Calculated properties

1. rhombohedral YAlO$_3$ (R$\bar{3}$c): r2SCAN calculated minimum direct band gap 5.766 eV